Q: What does PET-OMAD-S (machine-learned potential) give for rhombohedral CdHgSSe (R3m, no. 160)?
A: The volume per atom is 26.7 Å3/atom.

Q: What does r2SCAN give for Ge substituting for Al in InAlP2 (P-4m2) (1 in 8) (remark: doubtful)?
A: The net μ_spin per cell is 0.179 μ_B and the highest spin magnetic moment among all atomic sites is 0.022 μ_B.

Task: estimate the r2SCAN+rVV10 result for monoclinic Ge2Sb4SeTe7 (Cm, no. 8) (remark: doubtful: the gap is so narrow that the bands may be inverted).
Answer: harmonic mean of the directional hole effective masses 0.119 m0

Q: What does LDA give for the (100) face of orthorhombic TiPtSiGe (Pmn21, no. 31) (3.7 Å film)?
A: The CBM depth below vacuum is 4.31 eV.